Simulation summary

MoCl5 adsorbed on fluorinated rutile TiO2(110), with 5.2 terminal F and 5.2 bridging F per nm², coverage 0.87 per nm², intact | r²SCAN+rVV10 (remark: the gap nearly closes, so it's sensitive to the cell and method; the surface is metastable, as it has a lower form) | E_def(surface): 0.41 eV | deformation energy of the adsorbate: 0.42 eV | adsorbate-surface interaction energy E_int at the adsorbed geometry: -1.54 eV | nonlocal vdW term of the adsorption energy: -0.49 eV | ΔE_ZPE on adsorption: 0.03 eV | highest-frequency harmonic mode of the adsorbate: 435 1/cm
the reaction Rh(EtCp)(chd)* + H* → Rh(chd)* + EtCpH* on Rh(111) precovered with 10.2 H per nm², 1.57 nm² cell, EtCpH: 1-ethylcyclopentadiene, chd: 1,3-cyclohexadiene | harmonic transition-state theory on RPBE//rev-vdW-DF2 (remark: the path may rise further; only an estimate, as no saddle converged; may be too fast, as any rise to the separated fragments isn't counted) | log10 of the site-normalized forward rate constant in s⁻¹ at unit coverages, 200 °C: 0.2 | log10 of the site-normalized forward rate constant in s⁻¹ at unit coverages, 300 °C: 2.4 | log10 of the site-normalized forward rate constant in s⁻¹ at unit coverages, 400 °C: 3.9
single Ga atom on free-standing monolayer 1H-WSe2 with one Se of the top layer substituted by O | r²SCAN+rVV10 (remark: not checked against measurements) | energy barrier for penetration through the sheet from above, measured from the landing site: 3.85 eV | ΔE‡ for upward passage through the sheet, relative to the landing site on the lower face: 3.33 eV
third transition structure in water-induced Si-N bond breaking of the SiF3-N(SiH3)2 model cluster of silicon nitride, in aqueous solution, 1 further explicit water, in pure water, associative path; at this point: Si-N breaks | ωB97M-V/SMD//B3LYP-D4 | Si–N(leaving group) Wiberg bond index: 0.21 | partial charge on the central Si from IAO population analysis: 2.05 e | partial charge on the leaving nitrogen from intrinsic atomic orbital analysis: -1.14 e
solid Ni(C9H21Si2)2 (C9H21Si2 has SMILES C[Si](C)(C)C=C[CH-][Si](C)(C)C), molecular crystal, space group P-1 | PBE0-D4//rev-vdW-DF2 (remark: the same calculation in rev-vdW-DF2 missed its lab check on differences between like compounds) | vibrationless sublimation energy Δ_subE at 0 K: 110.3 kJ/mol | latent heat of sublimation at 298 K: 107.2 kJ/mol | DFT-D4 dispersion term in the electronic sublimation energy: 131.7 kJ/mol
AbbA BcA-stacked SnSSe/GaSe heterobilayer with SnSSe on top (Se-Sn-S from the bottom), registry given bottom first, anions in caps, strained to a shared lattice constant a | DFT-LDA (remark: not checked against measurements) | interlayer gap Δz between the interfacial atomic planes: 3.030 angstrom | electrostatic potential of the top vacuum region relative to the bottom one: -391.8 mV | interlayer shear frequency ωS in the rigid-layer model: 15.4 1/cm | rigid-layer breathing mode frequency: 28.6 1/cm
Ti3AlC(001)/monoclinic HfO2(001)/Ti3AlC(001), H on O's site (1.6 Å into the monoclinic HfO2(001) from the electrode's outer plane; nearest its centre are H at 0.0 Å, Ti at 1.8 Å and Hf at 2.0 Å) in a stack | PBEsol on r²SCAN geometries (remark: atoms' shifts narrowly missed their lab check; one small model of the interface; the stack's own moments are left out) | defect-induced initial-state O 1s core-level shift for one atom 2.8 Å from the defect center: -0.06 eV | defect-induced initial-state Al 2p core-level shift for one atom 3.2 Å from the defect center: 0.02 eV | defect-induced initial-state Ti 2p core-level shift for one atom 3.4 Å from the defect center: -0.02 eV | defect-induced initial-state Al 2p core-level shift for one atom 3.6 Å from the defect center: 0.02 eV | defect-induced initial-state O 1s core-level shift for one atom 3.6 Å from the defect center: 0.11 eV | defect-induced chemical shift of the oxygen 1s binding energy (initial state, one atom, lower-valued of 2 environments at 3.7 Å from the defect centre): -0.26 eV
fluorite CaF2, Be incorporated on the Ca sublattice | r²SCAN with HSE06 band edges (remark: the host's gap may be too narrow) | E(0/2-) - E_VBM: 8.97 eV | E_CBM - E(0/2-): 0.47 eV
a-InGaZnO (In:Ga:Zn = 2:1:3), In atom (bonded to 6 O at 2.08 to 2.59 Å), defect-free, melt-quenched sample 6 | DFT (r2SCAN) (remark: such values missed their lab check, which had only other elements; a learned potential made the glass; the sign means little, as η is near 1) | ¹¹⁵In quadrupolar coupling constant C_Q: 160 MHz | electric field gradient asymmetry parameter: 0.95
In-Ga-O in the amorphous phase (In:Ga at. ratio 1:1), O atom (bonded to 2 In and 1 Ga; 3.47 Å from the defect) at interstitial H (charge -1; as a hydroxyl; nearest metals Ga at 2.3 Å, In at 2.6 Å, In at 2.7 Å, Ga at 2.7 Å and Ga at 2.7 Å) | HSE06 on r²SCAN geometries (remark: such values missed their lab check; a learned potential made the glass; metals trap two of the electrons, and in HSE06 such forms are almost never as stable as charge +1; includes a lasting rearrangement of the glass) | nuclear quadrupole coupling constant C_Q of ¹⁷O: 3.02 MHz
gas-phase ligand-exchange reaction Nb(N(CH3)2)5 + Si2H6 → NbH(N(CH3)2)4 + CH3N(CH3)SiH2SiH3 | ωB97M-V//ωB97X-D3(BJ) (remark: not checked against measurements) | ΔrH(298 K): 17.5 kJ/mol | Gibbs free energy of reaction at 100 °C and 1 bar: -4.0 kJ/mol | Gibbs free energy of reaction at 200 °C and 1 bar: -8.4 kJ/mol | Gibbs free energy of reaction at 300 °C and 1 bar: -12.4 kJ/mol | Gibbs free energy of reaction at 400 °C and 1 bar: -16.2 kJ/mol
hydroxylated h-La2O3(0001) with 10.0 OH nm⁻², surface O atom (bonded to H and 2 La, and to Zr of the adsorbate; donating an H bond to O; 0.1 Å below the adsorbate-free surface's top heavy atom) beside the adsorbed product of the step O-H* + O-Zr(C5H5)(NMe2)2* → (O)2Zr(C5H5)(NMe2)* + HNMe2 (earlier: ZrCp(NMe2)3 binds at O-H and loses NMe2 as HNMe2), surface coverage 0.83 nm⁻² | HSE06 ΔSCF on r²SCAN+rVV10 geometries (remark: its lab check passed, but had no case like this; one of several forms of this termination; the surface is metastable, as it has a lower form; the substrate's O line converged slowly; the product may have lower forms; a little less sure, as it converged slowly) | EB(O 1s) − EB(substrate O 1s): 2.62 eV